First-principles data

[RPBE] (001) Mo4SiB4 surface in P-4m2: non-dissociative O2 adsorption energy with the RPBE functional = -0.25 eV
[r2SCAN] Pd3Au8In in P3m1, (0001) surface: γ_surf = 0.85 J m-2
[r2SCANh] ilmenite-type zinc metagermanate: calculated band-gap energy = 4.27 eV
[r2SCAN] KSr2Ir6Si6 in Fmmm, neutral vacant Sr site: M_tot(with vacancy) − M_tot(pristine) = 0.00 μ_B
[r2SCAN+U] FeVO4 (iron orthovanadate) in P-1: mass per unit volume = 3.09 g/cm³, energy relative to competing phases = 20 meV per atom; vs lab value: FeVO4 (phase not stated): density 3.65 g/cm³ (crystalline phase)
[r2SCAN] BeSiN2 in Pmc21: total magnetic moment per atom = 0.00 μ_B/atom
[HSEsol] In32Sn8GeS31 in R3: calculated band-gap energy = 1.84 eV
[r2SCAN+rVV10] RbCuSe in Pnma: mass per unit volume = 3.97 g/cm³, energy relative to competing phases = -2 meV per atom, atomization energy per atom = 3.34 eV/atom
[r2SCAN] Zr3N2Cl2 in P6_3/mmc: cell volume per atom = 17.1 Å³/atom
[r2SCAN+rVV10] CsNb16Si4Te16 in C2/m: mass per unit volume = 6.30 g/cm³, energy relative to competing phases = -27 meV per atom, atomization energy per atom = 5.31 eV/atom, density of states at the Fermi energy = 0.12 per eV per atom
[revTPSS] LaSi in I41/amd: mass per unit volume = 5.51 g/cm³, density of states at the Fermi energy = 1.03 per eV per atom; vs lab value: LaSi (orthorhombic, Pnma): density 5.386 g/cm³ (X-ray density)
[r2SCAN] Ni11Ru11Al20Te2 in P-4m2: cell volume per atom = 13.6 Å³/atom